Computed values

crystal & theory & computed minimum direct band gap [eV] & computed E$_g$^SOC [eV] \\
\hline
alpha-La$_2$W$_2$O$_9$ & HSE06 & 4.48 & 4.46 \\